Calculated properties

Task: estimate the DFT (PBEsol) result for a neutral scandium vacancy defect in Mg2Sc in P63/mmc, No. 194 (24 atoms/cell).
Answer: DOS within ~0.4 eV of E_F 1.058 states/eV per atom

Task: estimate the DFT (PBE) result for CoIrPt4Ni2Si8 in Cm, No. 8.
Answer: DOS within ~0.4 eV of E_F 0.283 states/eV per atom and ΔH_mix relative to IrPt2NiSi4 (Pm) and CoPt2NiSi4 (Pm) 0.707 meV per atom

Q: What does rSCAN give for Ti2CN in R-3m, No. 166?
A: The DOS within ~0.4 eV of E_F is 0.310 states/eV per atom.

Q: What does SCAN give for a sulfur-on-nitrogen substitution in TiNbN2 in I41/amd, No. 141 (with 25% sulfur)?
A: The DOS within ~0.4 eV of E_F is 0.411 states/eV per atom.

Q: What does DFT-LDA give for TiTaNbAl9 in Cm, No. 8?
A: The DOS within ~0.4 eV of E_F is 0.270 states/eV per atom and the ΔH_mix relative to TiNb2Al9 (C2/m) and TiTa2Al9 (C2/m) is -0.354 meV per atom.

Task: estimate the DFT (PBEsol) result for a neutral antimony-on-aluminum antisite defect in ordered In0.5Al0.5As0.5Sb0.5 in R3m, No. 160 (28 atoms/cell).
Answer: DOS within ~0.4 eV of E_F 0.425 states/eV per atom

Task: estimate the DFT (PBEsol) result for a neutral titanium vacancy defect (site 2 of 2) in ordered Hf0.2Ti0.8N in C2/m, No. 12 (30 atoms/cell).
Answer: DOS within ~0.4 eV of E_F 0.330 states/eV per atom

Task: estimate the DFT (PBEsol) result for a neutral nitrogen-on-carbon antisite defect in TiTaCN in R3m, No. 160 (28 atoms/cell).
Answer: DOS within ~0.4 eV of E_F 0.341 states/eV per atom

Task: estimate the DFT-LDA result for a bismuth-on-molybdenum substitution in a sheet of molybdenum ditelluride (with 12.5% bismuth).
Answer: DOS within ~0.4 eV of E_F 0.406 states/eV per atom

Task: estimate the DFT (PBE) result for a neutral silicon vacancy defect in ditantalum silicide in I4/mcm, No. 140 (24 atoms/cell).
Answer: DOS within ~0.4 eV of E_F 0.658 states/eV per atom

Q: What does PW91 give for Pt3PdBi8 in R-3, No. 148?
A: The DOS within ~0.4 eV of E_F is 0.435 states/eV per atom.

Task: estimate the DFT (PBE) result for a boron-on-aluminum substitution (next to 5 Al and 7 Cu) in Cu3Al4 in C2/m, No. 12 (1 in every 20 substituted).
Answer: DOS within ~0.4 eV of E_F 0.325 states/eV per atom

Q: What does PBE+D3(BJ) give for MoVS4 in P-6m2, No. 187?
A: The DOS within ~0.4 eV of E_F is 0.296 states/eV per atom, the spin polarisation of the electronic states near the Fermi level is -18.99 % and the largest atomic spin magnetic moment is 0.603 μ_B.

Q: What does DFT (PBE) give for a neutral Ti-on-Si antisite in TiSiGe in P2/c (24-atom cell)?
A: The DOS within ~0.4 eV of E_F is 0.475 states/eV per atom.

Q: What does rSCAN give for Si2CGe in R3m?
A: The DOS within ~0.4 eV of E_F is 0.080 states/eV per atom.

Task: estimate the DFT (PBEsol) result for a neutral aluminum-on-molybdenum antisite defect in MoFe2Al in I4/mmm, No. 139 (32 atoms/cell).
Answer: DOS within ~0.4 eV of E_F 0.685 states/eV per atom, total magnetic moment per cell 0.004 μ_B and largest atomic spin magnetic moment 0.759 μ_B

Task: estimate the PW91 result for a gallium-on-tin substitution (3-fold site) in Sn4As3 in R-3m, No. 166 (1 in every 16 substituted) (remark: doubtful: the average over energy may be far from the value at the Fermi level itself, and can even change the other way).
Answer: DOS within ~0.4 eV of E_F 0.368 states/eV per atom

Task: estimate the DFT (r2SCAN) result for Pt3Rh in Pm-3m, No. 221 (remark: doubtful: the average over energy may be far from the value at the Fermi level itself, and can even change the other way).
Answer: DOS within ~0.4 eV of E_F 1.544 states/eV per atom

Q: What does DFT (PBE) give for an antimony-on-phosphorus substitution in Ga2Al2N2AsP in P2, No. 3 (1 in every 4 substituted) (remark: doubtful)?
A: The DOS within ~0.4 eV of E_F is 0.128 states/eV per atom.

Task: estimate the vdW-DF-C09 result for a neutral titanium vacancy defect (3-fold site) in Ti2OSSe in P-6m2, No. 187 (30 atoms/cell).
Answer: DOS within ~0.4 eV of E_F 0.469 states/eV per atom

Task: estimate the DFT (PBE) result for Nb2MoReS8 in Pmm2, No. 25 (remark: doubtful).
Answer: DOS within ~0.4 eV of E_F 0.241 states/eV per atom

Q: What does revPBE+D3(BJ) give for AgTe3 in Im-3m, No. 229 (remark: doubtful)?
A: The DOS within ~0.4 eV of E_F is 0.496 states/eV per atom.

Task: estimate the DFT (PBE) result for AuGaO2 in P63/mmc, No. 194.
Answer: DOS within ~0.4 eV of E_F 0.065 states/eV per atom

Q: What does DFT (PBEsol) give for a zinc-on-indium substitution in L12 Ag3In (1 in every 8 substituted)?
A: The DOS within ~0.4 eV of E_F is 0.304 states/eV per atom.

Task: estimate the DFT (r2SCAN) result for a sulfur-on-nitrogen substitution (next to 3 Nb and 3 Ta) in Ta2NbN3 in P-6m2, No. 187 (1 in every 12 substituted).
Answer: DOS within ~0.4 eV of E_F 0.101 states/eV per atom

Q: What does DFT (r2SCAN) give for orthorhombic chromium arsenide?
A: The DOS within ~0.4 eV of E_F is 0.440 states/eV per atom, the spin polarisation of the electronic states near the Fermi level is 45.75 % and the largest atomic spin magnetic moment is 3.102 μ_B.
Experiment gives it an ordered moment of 1.7 μB (MnP type, for Cr, double helical order).

Q: What does DFT (PBE) give for ordered PtS0.5SeTe0.5 in P3m1, No. 156 (remark: doubtful)?
A: The DOS within ~0.4 eV of E_F is 0.288 states/eV per atom.

Q: What does DFT (PBEsol) give for a neutral tantalum vacancy defect (site 3 of 4) in Ta5NbN6 in Cm, No. 8 (24 atoms/cell) (remark: doubtful)?
A: The DOS within ~0.4 eV of E_F is 0.245 states/eV per atom.

Task: estimate the SCAN result for a sulfur-on-carbon substitution in Ta4CN in P-3m1, No. 164 (1 in every 4 substituted).
Answer: DOS within ~0.4 eV of E_F 0.399 states/eV per atom

Q: What does vdW-DF give for a silver-on-iron substitution in CdI2-type iron(II) bromide (with 11.1% silver) (remark: doubtful)?
A: The DOS within ~0.4 eV of E_F is 0.767 states/eV per atom and the spin polarisation of the electronic states near the Fermi level is -96.65 %.

Q: What does DFT (r2SCAN) give for a sulfur-on-nitrogen substitution (site 3 of 4) in HfTi6N7 in I4/mmm, No. 139 (with 7.14% sulfur)?
A: The DOS within ~0.4 eV of E_F is 0.375 states/eV per atom.

Task: estimate the DFT (r2SCAN) result for LaFeO3 in Pm-3m.
Answer: DOS within ~0.4 eV of E_F 0.311 states/eV per atom, spin polarisation of the electronic states near the Fermi level -40.28 % and largest atomic spin magnetic moment 3.343 μ_B
In experiments on LaFeO3 (Pnma), the ordered moment is 4.6 μB (for Fe).